Calculated properties

HSE06 on r2SCAN geometries gives the 96 O atoms in InGaZnO4 (amorphous, low density, 4.75 g/cm³) (non-defective cell, melt-quench realization 2) (remark: such values missed their lab check; a learned potential made the glass) an overall mean magnitude of the ¹⁷O NMR quadrupolar coupling C_Q of 4.52 MHz, a ⟨abs(C_Q)⟩ of ¹⁷O over the 73 sites with 3 metal–O bonds each of 5.07 MHz and a ⟨abs(C_Q)⟩ of ¹⁷O over the 23 sites with 4 metal–O bonds each of 2.77 MHz.